Computed values

| Crystal | Case | Method | Hirshfeld atomic charge of scandium in product 1 [e] | Length of the newly formed C–H bond in the second product [Å] | Mayer bond order (MBO) of the newly formed C–H bond in the second product | Hirshfeld atomic charge of C in the second reaction product [e] |
|---|---|---|---|---|---|---|
| gas-phase abstraction Sc(acac)3 + CH3 → Sc(CH3C(O)CHC(CH2)O)(acac)2 + CH4 | acac: acetylacetonate | ωB97X-D3(BJ) | 0.53 | 1.10 | 1.00 | -0.17 |